DFT results

| Crystal | Space group | Functional | Result |
|---|---|---|---|
| AlCrSnO₆ | P4₂nm, tetragonal | r2SCAN+U | root-mean-square displacement of aluminum along the c axis at 298 K 0.056 Å; rms displacement of Al perpendicular to c at 298 K 0.064 Å; root-mean-square displacement of chromium along the c axis at 298 K 0.051 Å; rms displacement of Cr perpendicular to c at 298 K 0.061 Å; root-mean-square displacement of tin along the c axis at 298 K 0.051 Å; rms displacement of Sn perpendicular to c at 298 K 0.061 Å |
| Sr₂Ca₂Bi₂O | I4/mmm, tetragonal | r2SCAN+rVV10 | root-mean-square displacement of strontium along the c axis at 298 K 0.109 Å; rms displacement of Sr perpendicular to c at 298 K 0.101 Å; root-mean-square displacement of calcium along the c axis at 298 K 0.099 Å; rms displacement of Ca perpendicular to c at 298 K 0.091 Å; root-mean-square displacement of bismuth along the c axis at 298 K 0.091 Å; rms displacement of Bi perpendicular to c at 298 K 0.092 Å |
| NaTiSi2O6 | P-1 | r2SCAN+U | rms displacement of Na along the a axis at 298 K 0.114 Å; b-axis RMS displacement of Na at 298 K 0.123 Å; root-mean-square displacement of sodium along the c axis at 298 K 0.129 Å; rms displacement of Ti along the a axis at 298 K 0.065 Å; b-axis RMS displacement of Ti at 298 K 0.065 Å; root-mean-square displacement of titanium along the c axis at 298 K 0.064 Å |
| Sc₂SnTe₄ | C2/m, monoclinic | r2SCAN+rVV10 | rms displacement of Te along the a axis at 298 K 0.113 Å; b-axis RMS displacement of Te at 298 K 0.102 Å; root-mean-square displacement of tellurium along the c axis at 298 K 0.105 Å |
| K₃Gd(BH₄)₆ | P2₁/c, monoclinic | DFT-r2SCAN | rms displacement of B along the a axis at 298 K 0.184 Å; b-axis RMS displacement of B at 298 K 0.174 Å; root-mean-square displacement of boron along the c axis at 298 K 0.184 Å; rms displacement of H along the a axis at 298 K 0.263 Å; b-axis RMS displacement of H at 298 K 0.252 Å; root-mean-square displacement of hydrogen along the c axis at 298 K 0.263 Å |
| Li₂CdSiO₄ | Pnma, orthorhombic | DFT-r2SCAN | rms displacement of Si along the a axis at 298 K 0.074 Å; b-axis RMS displacement of Si at 298 K 0.066 Å; root-mean-square displacement of silicon along the c axis at 298 K 0.070 Å; rms displacement of O along the a axis at 298 K 0.092 Å; b-axis RMS displacement of O at 298 K 0.085 Å; root-mean-square displacement of oxygen along the c axis at 298 K 0.089 Å |
| Ga2ZrI6 | R-3 | r2SCAN+rVV10 | root-mean-square displacement of gallium along the c axis at 298 K 0.229 Å; rms displacement of Ga perpendicular to c at 298 K 0.171 Å; root-mean-square displacement of zirconium along the c axis at 298 K 0.142 Å; rms displacement of Zr perpendicular to c at 298 K 0.129 Å; root-mean-square displacement of iodine along the c axis at 298 K 0.157 Å; rms displacement of I perpendicular to c at 298 K 0.164 Å |
| BaPtF | R-3m, rhombohedral | DFT-r2SCAN | root-mean-square displacement of barium along the c axis at 298 K 0.099 Å; rms displacement of Ba perpendicular to c at 298 K 0.099 Å; root-mean-square displacement of platinum along the c axis at 298 K 0.099 Å; rms displacement of Pt perpendicular to c at 298 K 0.081 Å; root-mean-square displacement of fluorine along the c axis at 298 K 0.118 Å; rms displacement of F perpendicular to c at 298 K 0.132 Å |
| HoCoC₂ | Amm2, orthorhombic | DFT-r2SCAN | rms displacement of C along the a axis at 298 K 0.078 Å; b-axis RMS displacement of C at 298 K 0.058 Å; root-mean-square displacement of carbon along the c axis at 298 K 0.065 Å |
| Ba₃Y₂Cu₂PtO₁₀ | C2/m, monoclinic | DFT-r2SCAN | rms displacement of Cu along the a axis at 298 K 0.070 Å; b-axis RMS displacement of Cu at 298 K 0.070 Å; root-mean-square displacement of copper along the c axis at 298 K 0.072 Å; rms displacement of Pt along the a axis at 298 K 0.056 Å; b-axis RMS displacement of Pt at 298 K 0.060 Å; root-mean-square displacement of platinum along the c axis at 298 K 0.053 Å |
| Cu2NiGeO4 | P2/m | r2SCAN+U | rms displacement of Ge along the a axis at 298 K 0.057 Å; b-axis RMS displacement of Ge at 298 K 0.056 Å; root-mean-square displacement of germanium along the c axis at 298 K 0.061 Å; rms displacement of O along the a axis at 298 K 0.070 Å; b-axis RMS displacement of O at 298 K 0.071 Å; root-mean-square displacement of oxygen along the c axis at 298 K 0.065 Å |
| hexagonal Mn5Si3 | P63/mcm | DFT-r2SCAN | root-mean-square displacement of manganese along the c axis at 298 K 0.074 Å; rms displacement of Mn perpendicular to c at 298 K 0.068 Å; root-mean-square displacement of silicon along the c axis at 298 K 0.081 Å; rms displacement of Si perpendicular to c at 298 K 0.063 Å |